clean GaAs(110) surface, surface Ga atom (bonded to 3 As, and to N of the adsorbate; 0.2 Å below the adsorbate-free surface's top heavy atom) beside the adsorbed product of the step N2H4 → NHNH2* + H* (N2H4 dissociates at a bond to H), coverage 0.74 per nm²; r2SCAN+rVV10 (remark: the product may have lower forms); shortest Ga–As bond length: 2.43 angstrom; longest Ga-As bond distance: 2.51 angstrom; interatomic distance of the Ga-N bond (substrate to adsorbate): 1.95 angstrom